{"compound": "Ti4Ru2NiAl9", "space_group": "P4mm", "system": "neutral Ti vacancy (site 4 of 4), 32-atom cell", "method": "DFT-r2SCAN", "near-Fermi-level density of states (DOS, window half-width ≈ 0.4 eV) [states/eV per atom]": 0.602}
{"compound": "Mo5Ta3", "space_group": "I4/mmm", "method": "DFT-r2SCAN", "near-Fermi-level density of states (DOS, window half-width ≈ 0.2 eV) [states/eV per atom]": 0.499}
{"compound": "K2ZnTe2", "space_group": "C2/c", "system": "neutral Zn vacancy, 30-atom cell, from the pure elements", "method": "DFT-HSE06", "remark": "doubtful: it includes the strain energy of another functional's geometry", "E_f [eV]": 3.17}
{"compound": "La2CuAl3", "space_group": "P63/mmc", "system": "neutral Al vacancy, 36-atom cell, from the pure elements", "method": "r2SCAN+SOC", "remark": "doubtful: it includes the strain energy of another functional's geometry", "E_f [eV]": 1.85}
{"compound": "Sn3Zr2S3Se7", "space_group": "Cm", "system": "F(i)⁰ defect, 30-site supercell", "method": "r2SCAN+D3(BJ)", "computed largest energy gap near the Fermi level [eV]": 0.465, "computed E_LUMO − E_HOMO [eV]": 0.000}
{"compound": "GaHgTeI", "system": "Cd(Ga) defect in a sheet, substituted fraction x = 1/9", "method": "DFT-PBEsol", "remark": "doubtful", "work function [eV]": 5.17}
{"compound": "MoTa (0 1 0)", "space_group": "C2/m", "system": "4.5 Å thin film", "method": "DFT-r2SCAN", "near-Fermi-level density of states (DOS, window half-width ≈ 0.2 eV) [states/eV per atom]": 1.312}
{"compound": "In4CdSb4S (11-20)", "space_group": "R3m", "system": "4.5 Å thin film", "method": "r2SCAN+D3(BJ)-ATM", "conduction band minimum below the vacuum level [eV]": 3.63}
{"compound": "1T-SiTe2", "method": "HSE06+D3(BJ)", "remark": "doubtful", "near-Fermi-level density of states (DOS, window half-width ≈ 0.4 eV) [states/eV per atom]": 0.293}
{"compound": "Al5Ni2Co2Ru", "space_group": "Cm", "system": "Ag(Co) defect (14-fold site), substituted fraction x = 1/6", "method": "MS-PBEl", "remark": "doubtful: it includes the strain energy of another functional's geometry", "ΔE_sub [eV]": 1.42}
{"compound": "KMgBi", "space_group": "P4/nmm", "system": "neutral Ar interstitial, 24-atom cell", "method": "DFT-r2SCAN", "maximum change in position of a host atom [Å]": 0.213}
{"compound": "Rb3IrO4", "space_group": "I4/mmm", "system": "Pt substituting for Ir, 1 in 4", "method": "DFT-r2SCAN", "maximum spin magnetic moment on a single atom [μ_B]": 0.973}